Calculated properties

## α-Ga$_{2}$O$_{3}$ (R-3c) containing 1.3×10²¹ cm⁻³ substitutional Sn on Ga sites (3.12% site fraction), regularly spaced neutral dopants, constrained to the pristine r2SCAN cell
DFT (r2SCAN) results
remark: not checked against measurements
mean Δa/a$_{0}$ (free cell): 0.537 %
Δc/c upon cell relaxation: 0.477 %
strain normal to the c axis if the cell were allowed to relax: 0.567 %
dopant lattice expansion coefficient β = (Δa/a)/N: 4.15 Å3
calculated ΔE$_{g}$ from dopant-induced strain only: -0.182 eV

## anatase TiO$_{2}$ (I41/amd) doped with Ge on 3.12% of the Ti sites (9.1×10²⁰ cm⁻³), regularly spaced neutral dopants, constrained to the pristine r2SCAN cell
DFT (r2SCAN) results
remark: not checked against measurements
mean Δa/a$_{0}$ (free cell): -0.078 %
Δc/c upon cell relaxation: -0.014 %
strain normal to the c axis if the cell were allowed to relax: -0.110 %
dopant lattice expansion coefficient β = (Δa/a)/N: -0.85 Å3
calculated ΔE$_{g}$ from dopant-induced strain only: 0.007 eV

## Nb-doped MgZnO$_{2}$ (Pmc2₁) with 3.12% of the Mg sites replaced by Nb (6.6×10²⁰ cm⁻³), long-range-ordered alloy, regularly spaced neutral dopants, constrained to the pristine r2SCAN cell
DFT (r2SCAN) results
remark: not checked against measurements
mean Δa/a$_{0}$ (free cell): 0.209 %
relaxed-cell strain along a: 0.424 %
ε$_{b}$, dopant-induced strain along b with the cell relaxed: 0.349 %
Δc/c upon cell relaxation: -0.145 %
dopant lattice expansion coefficient β = (Δa/a)/N: 3.16 Å3
calculated ΔE$_{g}$ from dopant-induced strain only: -0.012 eV

## anatase TiO2 (I41/amd) with Si on 3.12% of the Ti sites (9.1×10²⁰ cm⁻³), periodic array of neutral dopants, at the undoped r2SCAN lattice
DFT (r2SCAN) results
remark: not checked against measurements
mean Δa/a$_{0}$ (free cell): -0.264 %
Δc/c upon cell relaxation: -0.283 %
strain normal to the c axis if the cell were allowed to relax: -0.255 %
dopant lattice expansion coefficient β = (Δa/a)/N: -2.89 Å3
calculated ΔE$_{g}$ from dopant-induced strain only: 0.009 eV

## SiGe (F-43m) with Cd on 3.12% of the Ge sites (7.3×10²⁰ cm⁻³), ordered alloy, periodic array of neutral dopants, at the undoped r2SCAN lattice
DFT (r2SCAN) results
remark: not checked against measurements
mean Δa/a$_{0}$ (free cell): 0.211 %
dopant lattice expansion coefficient β = (Δa/a)/N: 2.87 Å3
calculated ΔE$_{g}$ from dopant-induced strain only: 0.010 eV

## In-doped ZnSe (F-43m, 6.9×10²⁰ cm⁻³, 3.12% of Zn sites substituted), regularly spaced neutral dopants, constrained to the pristine r2SCAN cell
DFT (r2SCAN) results
remark: not checked against measurements
mean Δa/a$_{0}$ (free cell): 0.487 %
dopant lattice expansion coefficient β = (Δa/a)/N: 7.08 Å3
calculated ΔE$_{g}$ from dopant-induced strain only: -0.063 eV

## F-doped 2H-MoSe$_{2}$ (P63/mmc) with 1% of Se sites substituted (3.2×10²⁰ cm⁻³), bulk layered crystal, periodic array of neutral dopants, at the undoped r2SCAN+rVV10 lattice, site symmetry m
r2SCAN+rVV10 results
remark: not checked against measurements; another form is close in energy, and other methods may prefer it
mean Δa/a$_{0}$ (free cell): -0.054 %
Δc/c upon cell relaxation: 0.000 %
strain normal to the c axis if the cell were allowed to relax: -0.081 %
dopant lattice expansion coefficient β = (Δa/a)/N: -1.67 Å3
calculated ΔE$_{g}$ from dopant-induced strain only: 0.001 eV

## GaN (P63mc) with As on 1.39% of the N sites (6.1×10²⁰ cm⁻³), periodic array of neutral dopants, at the undoped r2SCAN lattice
DFT (r2SCAN) results
remark: not checked against measurements
mean Δa/a$_{0}$ (free cell): 0.346 %
Δc/c upon cell relaxation: 0.379 %
strain normal to the c axis if the cell were allowed to relax: 0.329 %
dopant lattice expansion coefficient β = (Δa/a)/N: 5.66 Å3
calculated ΔE$_{g}$ from dopant-induced strain only: -0.071 eV

## As-doped CdTe (F-43m, 9.0×10²⁰ cm⁻³, 6.25% of Te sites substituted), ordered neutral dopants, lattice constants fixed at pristine r2SCAN+rVV10 values
DFT (r2SCAN) results
remark: not checked against measurements
mean Δa/a$_{0}$ (free cell): -0.493 %
dopant lattice expansion coefficient β = (Δa/a)/N: -5.45 Å3
calculated ΔE$_{g}$ from dopant-induced strain only: 0.048 eV

## heavily Mg-doped InAlP$_{2}$ (P-4m2) with 3.12% substitution on the In sublattice (3.4×10²⁰ cm⁻³), long-range-ordered alloy, regularly spaced neutral dopants, constrained to the pristine r2SCAN cell
DFT (r2SCAN) results
remark: not checked against measurements
mean Δa/a$_{0}$ (free cell): -0.031 %
Δc/c upon cell relaxation: 0.189 %
strain normal to the c axis if the cell were allowed to relax: -0.140 %
dopant lattice expansion coefficient β = (Δa/a)/N: -0.90 Å3
calculated ΔE$_{g}$ from dopant-induced strain only: -0.013 eV